First-principles data

At the HSE06 level, calcium aluminum silicide (CaAl2Si2) (P-3m1) shows an energy of formation of -0.33 eV/atom. At the HSE06 level, half-Heusler LiGaSi shows a calculated band gap of 0.55 eV. According to HSEsol, AgAlSnSe4 (I-4) has a net moment of 0.00 μB/atom. At the r2SCAN level, yttrium tantalum nitride (YTaN2) (P6_3/mmc) shows a net moment of 0.00 μB/atom.